intermetallic NiCu2Al (I4/mmm) by r²SCAN+rVV10 => V/N 11.5 Å³ per atom